First-principles data

Ru(0001) (clean surface), reaction [S]* + Ru(tmm)(CO)3 → [S]Ru(tmm)(CO)2* + CO (Ru(tmm)(CO)3 = tricarbonyl(trimethylenemethane)ruthenium) at a full inhibitor layer of benzenethiol (bound by PhSH → C6H5* + S* + ½ H2; 1.9 per nm²), A = 1.57 nm² per cell by optB88-vdW//r2SCAN+rVV10 (remark: not checked against measurements) -> energy change of reaction from isolated reactants to adsorbed products -0.06 eV, ΔE$_{rxn}$ (separated reactants → separated products) 0.15 eV
C$_{2}$H$_{2}$_ad → 2 CH_ad on Mo(111) by RPBE//rev-vdW-DF2 (remark: not checked against measurements) -> Δ$_{r}$E for separately adsorbed species 0.09 eV